DFT results

According to DFT (PBEsol), SrCa2Cd (space group P4mm) (remark: without LO-TO splitting) has a top zone-centre optical mode of 157 cm^-1.
According to optB86b-vdW, GaSnSe (space group C2/m) has a D(E) averaged from about 0.4 eV below to about 0.4 eV above E_F of 0.283 states/eV per atom.